Simulation summary

[DFT-r2SCAN] tungsten dinitride (Fd3̄m, #227), Nb replacing W, 1 in 8 (remark: doubtful): substitutional energy = 0.4 eV
[DFT-PBEsol] Y₄RuIr₂ (R3̄m, #166): N(E) within ~0.2 eV of E_F = 0.476 states/eV per atom, G_H = 39.90 GPa, E_VRH = 106.5 GPa, elastic stiffness constant C11 = 157.5 GPa, elastic stiffness constant C12 = 80.10 GPa, elastic stiffness constant C13 = 87.49 GPa